Calculated properties

- La6Ge2SeS3 (C2/m): r2SCAN+rVV10 average QTAIM charge of La 1.60 e, average QTAIM charge of Ge -1.86 e, average QTAIM charge of Se -1.43 e, average QTAIM charge of S -1.48 e
- SrMg2MnN4 (Pmn21, orthorhombic): DFT-r2SCAN μ0M 0.11 T, P(EF) 100 %
- Ca3Ga2Sn2 (C2/m, monoclinic): DFT-r2SCAN Ga 4s orbital occupancy per atom 1.2, band center ε_4s − EF of occupied Ga states -6.96 eV, Ga 4p orbital occupancy per atom 2.7, band center ε_4p − EF of occupied Ga states -2.72 eV, Sn 5s orbital occupancy per atom 1.6, band center ε_5s − EF of occupied Sn states -7.30 eV
- Cs2RbAlSb2 (Ibam, orthorhombic): r2SCAN+rVV10 formation energy -0.59 eV per atom